| Formula | Symmetry | System | Method | Net spin moment of the cell [μB] | Largest spin moment on one atom [μB] |
|---|---|---|---|---|---|
| orthorhombic Sc$_{2}$MnTeO$_{8}$ | Cmmm | Se$_{\mathrm{Te}}$, substitution level 1/4 | r2SCAN+rVV10 | 12 | 2.642 |